{"compound": "beta-gallium selenide", "space_group": "P6₃/mmc, no. 194", "system": "temperature: 300, carriers: holes, doping: 19", "method": "AMSET in r2SCAN with spin-orbit coupling", "μp at 300 K from AMSET [cm2/V·s]": 134, "AMSET thermopower at 300 K for 10¹⁹ cm⁻³ hole doping [μV K⁻¹]": 221, "measured": "hole mobility = 210 cm²/(V s) (hexagonal, along c)"}